Calculated properties

DFT-PBEsol run on Mo (molybdenum) [Im-3m], V_Mo–Ge_Mo, in the lowest form on its migration path (remark: this method missed its lab check) finished: Ω_rel = -7.3 Å^3
DFT (r2SCAN) run on diamond cubic Si [Fd-3m], As on Si's site next to interstitial N, in its lowest form at each charge finished: relaxation volume of the defect with charge 0 = 10.5 Å^3, (dE_f/dε_∥)_min over orientations, (001) biaxial strain, tension positive, q = 0 = -111 meV/%, upper bound over defect orientations of the formation energy change per unit tensile biaxial strain in the (001) plane, defect charge 0 = -18 meV/%, strain derivative of the defect formation energy for uniaxial stress along [110] (tensile strain positive), charge state 0, minimum over defect orientations = -97 meV/%, highest slope of formation energy vs. tensile strain among defect orientations, uniaxial stress along [110], charge 0 = 14 meV/%
DD-r²SCAN run on 4H-SiC [P63mc], interstitial Ni, in its lowest form at each charge (remark: not checked against measurements) finished: trace of the relaxation volume tensor for q = +2, EF at the VBM = 7.5 Å^3, V_rel (q = +2, EF = CBM) = 8.5 Å^3, strain derivative of the defect formation energy, dE_f/dε, for biaxial tension in the (001) plane, q = +2, EF at the VBM = -303 meV/%, dE_f/dε (uniaxial stress ∥ [100], tensile ε > 0, q = +2, EF = E_VBM) = -121 meV/%
DFT (r2SCAN) run on low quartz (silica), Li_i, in the lowest form on its migration path (remark: not checked against measurements) finished: trace of the relaxation volume tensor for q = +1, EF at the VBM = 4.9 Å^3, V_rel (q = +1, EF = CBM) = 19.8 Å^3
hybrid DFT (HSE06) run on cubic gallium arsenide, V_Ga–Y_Ga, in the lowest form on its migration path (remark: the same calculation in r2SCAN missed its lab check) finished: trace of the relaxation volume tensor for q = -3, EF at the VBM = 1.1 Å^3, V_rel (q = -3, EF = CBM) = -55.2 Å^3
hybrid DFT (HSE06) run on tetragonal germanium dioxide, V_Ge–F_O, in its lowest form at each charge (remark: not checked against measurements) finished: trace of the relaxation volume tensor for q = -3, EF at the VBM = 8.3 Å^3, V_rel (q = -3, EF = CBM) = -17.0 Å^3, strain derivative of the defect formation energy, dE_f/dε, for biaxial tension in the (001) plane, q = -3, EF at the VBM = -240 meV/%, dE_f/dε (uniaxial stress ∥ [100], tensile ε > 0, q = -3, EF = E_VBM) = -66 meV/%
DD-r²SCAN run on 2H-aluminum nitride, O_N–O_N, in its lowest form at each charge (remark: not checked against measurements) finished: trace of the relaxation volume tensor for q = -2, EF at the VBM = 10.1 Å^3, V_rel (q = -2, EF = CBM) = -3.9 Å^3, strain derivative of the defect formation energy, dE_f/dε, for biaxial tension in the (001) plane, q = -2, EF at the VBM = -441 meV/%, dE_f/dε (uniaxial stress ∥ [100], tensile ε > 0, q = -2, EF = E_VBM) = -157 meV/%
DFT (r2SCAN) run on InGaZnO4 (IGZO) [P2/m], O_i–Si_Ga, with its cations ordered, in its lowest form at each charge (remark: not checked against measurements) finished: trace of the relaxation volume tensor for q = +1, EF at the VBM = 5.8 Å^3, V_rel (q = +1, EF = CBM) = 9.0 Å^3, strain derivative of the defect formation energy, dE_f/dε, for biaxial tension in the (001) plane, q = +1, EF at the VBM = 71 meV/%, dE_f/dε (uniaxial stress ∥ [100], tensile ε > 0, q = +1, EF = E_VBM) = -18 meV/%
DFT (r2SCAN) run on MnP-type nickel monosilicide, Pt_Ni (remark: not checked against measurements) finished: Ω_rel = 7.1 Å^3, rate of change of formation energy with (001) in-plane biaxial tensile strain = -90 meV/%, ∂E_form/∂ε for [100] uniaxial loading with free lateral relaxation, tensile strain positive = -30 meV/%
hybrid DFT (HSE06) run on β-silicon nitride, Sb_i, in the lowest form on its migration path (remark: not checked against measurements) finished: trace of the relaxation volume tensor for q = +1, EF at the VBM = 7.5 Å^3, V_rel (q = +1, EF = CBM) = 9.7 Å^3
DFT (r2SCAN) run on monoclinic ZrO2 [P21/c], F on O's site next to a vacancy of O, in its lowest form at each charge (remark: not checked against measurements) finished: trace of the relaxation volume tensor for q = -1, EF at the VBM = 2.0 Å^3, V_rel (q = -1, EF = CBM) = 1.9 Å^3, strain derivative of the defect formation energy, dE_f/dε, for biaxial tension in the (001) plane, q = -1, EF at the VBM = -97 meV/%, dE_f/dε (uniaxial stress ∥ [100], tensile ε > 0, q = -1, EF = E_VBM) = -48 meV/%
DFT-PBEsol run on PtSi [Pnma], Ti on Si's site (remark: the crystal distorts easily, so it may depend on the cell) finished: point-defect relaxation volume from a 192-site supercell calculation = 2.8 Å^3, distance from the point-defect atom to the closest platinum atom = 2.52 Å, distance of the Ti defect atom from the centre of its site = 0.21 Å, QTAIM charge of the Ti defect atom = 1.49 e
RPBE run on Co [Fm-3m], interstitial C, ferromagnetic, most stable site, C next to 6 Co (remark: rough, from a coarse k-mesh) finished: Ω_rel = 4.9 Å^3
hybrid DFT (HSE06) run on ZrSiO4 (zirconium silicate) [I41/amd], H_i–V_O, in its lowest form at each charge (remark: not checked against measurements) finished: trace of the relaxation volume tensor for q = -2, EF at the VBM = 3.0 Å^3, V_rel (q = -2, EF = CBM) = -5.8 Å^3
DFT (r2SCAN) run on C (carbon) [Fd-3m], V_C–B_C, in the lowest form on its migration path (remark: the pair may not be bound; this method missed its lab check) finished: trace of the relaxation volume tensor for q = -2, EF at the VBM = 1.1 Å^3, V_rel (q = -2, EF = CBM) = -0.5 Å^3
hybrid DFT (HSE06) run on ordered Hf0.5Zr0.5O2 [Pc], V_Hf–F_O, an ordered alloy, in its lowest form at each charge (remark: not checked against measurements) finished: trace of the relaxation volume tensor for q = -3, EF at the VBM = 7.4 Å^3, V_rel (q = -3, EF = CBM) = 2.1 Å^3, strain derivative of the defect formation energy, dE_f/dε, for biaxial tension in the (001) plane, q = -3, EF at the VBM = -74 meV/%, dE_f/dε (uniaxial stress ∥ [100], tensile ε > 0, q = -3, EF = E_VBM) = 31 meV/%
DFT (r2SCAN) run on monoclinic HfO2 [P21/c], W on Hf's site next to a vacancy of O, in its lowest form at each charge (remark: not checked against measurements) finished: relaxation volume of the defect with charge 0 = -3.8 Å^3
DD-r²SCAN run on diamond-cubic Ge [Fd-3m], Mn on Ge's site, in its lowest form at each charge finished: trace of the relaxation volume tensor for q = -1, EF at the VBM = 4.7 Å^3, V_rel (q = -1, EF = CBM) = -3.1 Å^3, strain derivative of the defect formation energy, dE_f/dε, for biaxial tension in the (001) plane, q = -1, EF at the VBM = -28 meV/%, lowest slope of formation energy vs. tensile strain among defect orientations, uniaxial stress along [110], charge -1, Fermi level at the valence band maximum = -14 meV/%, formation energy change per unit tensile strain under [110] uniaxial stress, highest value over orientations, q = -1, EF at the valence band maximum = -14 meV/%
DFT (r2SCAN) run on W (tungsten) [Im-3m], iodine diffusing interstitially, at the highest saddle for diffusion in three dimensions, I next to 8 W, host W displaced off the lattice sites (remark: rough, from a coarse k-mesh) finished: Ω_rel = 32.6 Å^3
hybrid DFT (HSE06) run on rhombohedral lanthanum aluminate, Mg_Al, in its lowest form at each charge (remark: rough, as the host's stress is far from linear; not checked against measurements) finished: trace of the relaxation volume tensor for q = -1, EF at the VBM = 7.4 Å^3, V_rel (q = -1, EF = CBM) = 8.8 Å^3, strain derivative of the defect formation energy, dE_f/dε, for biaxial tension in the (001) plane, q = -1, EF at the VBM = -152 meV/%, dE_f/dε (uniaxial stress ∥ [100], tensile ε > 0, q = -1, EF = E_VBM) = -34 meV/%
DFT (r2SCAN) run on IrAl [Pm-3m], Cu on Ir's site finished: point-defect relaxation volume from a 216-site supercell calculation = -1.4 Å^3, distance from the point-defect atom to the closest aluminum atom = 2.55 Å, QTAIM charge of the Cu defect atom = -0.73 e
DFT (r2SCAN) run on TaSi2 (tantalum disilicide) [P6222], Ta_i finished: point-defect relaxation volume from a 243-site supercell calculation = 24.4 Å^3, distance from the point-defect atom to the closest silicon atom = 2.38 Å, QTAIM charge of the Ta defect atom = 0.45 e
DFT-PBEsol run on cassiterite (tin dioxide), Co_i, in the lowest form on its migration path (remark: not checked against measurements) finished: trace of the relaxation volume tensor for q = +2, EF at the VBM = 8.7 Å^3, V_rel (q = +2, EF = CBM) = 25.9 Å^3
DD-r²SCAN run on sapphire (alumina), V_O–F_O, in its lowest form at each charge (remark: not checked against measurements) finished: trace of the relaxation volume tensor for q = -1, EF at the VBM = 8.3 Å^3, V_rel (q = -1, EF = CBM) = 0.3 Å^3, strain derivative of the defect formation energy, dE_f/dε, for biaxial tension in the (001) plane, q = -1, EF at the VBM = -169 meV/%, lowest slope of formation energy vs. tensile strain among defect orientations, uniaxial stress along [100], charge -1, Fermi level at the valence band maximum = -122 meV/%, formation energy change per unit tensile strain under [100] uniaxial stress, highest value over orientations, q = -1, EF at the valence band maximum = 1 meV/%